r²SCAN+rVV10 predicts that rhombohedral Cd$_{4}$S$_{5}$Zn (R3m) has a volume of 23.9 Å³ per atom. r²SCAN gives monoclinic Cu$_{2}$HgIn$_{2}$S$_{5}$ (C2) a volume of 22.1 Å³ per atom.